PBE0 predicts that Ag on Zn's site next to Sn on Zn's site in wurtzite ZnO (P63mc) has a (2+/+) defect level above the top of the valence band of 0.77 eV.
r2SCAN with HSE06 band edges gives a W dopant on a Ga site in GaN (remark: further charges may be stable) a zero-phonon transition energy for electron capture by the q = +3 defect of 1.70 eV, a relaxation energy for electron capture in charge state +3 of 0.50 eV, an average phonon energy ⟨ħω⟩ for electron trapping at a defect of charge +3 of 86 meV, a lower limit on the Huang–Rhys factor for electron capture by a center of charge +3 of 5.9, a classical barrier for electron capture by multiphonon emission at a center of charge +3 of 0.71 eV and a free-to-bound emission peak (radiative electron capture, initial q = +3) of 1.20 eV.
DFT (r2SCAN) gives a pair made of a Te dopant on a P site and a Mg dopant on a Ga site in GaP a relative energy of the most stable configuration found at 4.52 Å separation (q = 0, closest pair set to zero) of 0.18 eV.
r2SCAN with HSE06 band edges gives a Li-on-Ta antisite defect in Ta3LiO8 (#15) (site (0.24, 0.09, 0.75), multiplicity 8, Wyckoff letter f) a N_unpaired (q = +3) of 1, a N_unpaired (q = +2) of 0.00, a N_unpaired (q = +1) of 1, a N_unpaired (q = -1) of 1, a N_unpaired (q = -2) of 0.00 and a N_unpaired (q = -4) of 0.00.
r2SCAN with HSE06 band edges predicts that a Ce dopant on a Ti site in anatase (TiO2) (optimal growth conditions for forming the defect) has a formation energy ΔE_f with the Fermi level at the center of the bandgap of 1.95 eV.
r2SCAN with HSE06 band edges predicts that a Li monovacancy in NbTa3Li4O12 (#146) (on the 3a site, fractional coordinates 0, 0, 0.5) has an acceptor ionization energy (0/-) of 0.94 eV and a (0/-) defect level below the bottom of the conduction band of 4.24 eV.
r2SCAN with HSE06 band edges predicts that a N dopant on an O site in MoZnSr2O6 (#87) (atomic position 4e: 0, 0, 0.26) has a (3+/2+) defect level above the top of the valence band of 1.19 eV and a (3+/2+) defect level below the bottom of the conduction band of 2.45 eV.
r2SCAN+rVV10 predicts that Al2MgBa2As4 (20-1) (#12) (terminated by half a layer of Mg over As, from the bulk band edges) has an ionisation energy of 3.47 eV.